DFT results

[PET-OMat-S (machine-learned potential)] monoclinic ordered GeSe0.5S1.5 [C2]: volume = 27 Å³ per atom